Computed values

r2SCAN+rVV10 predicts that aluminum vanadate (AlVO₄) in R32 (remark: or more) has a heaviest principal electron mass of 50 mₑ.